Calculated properties

HSE06 hybrid DFT predicts that InCs$_2$Sb in Amm2, No. 38 has a ρ of 4.166 g/cc, an average nearest-neighbor distance ⟨d$_{NN}$⟩ of 3.447 angstrom, a length of lattice vector a of 4.640 angstrom, a b-axis lattice constant of 5.942 angstrom, a c-axis length of 14.52 angstrom and an average Sb-site bond length (2 nearest neighbors) of 2.911 angstrom.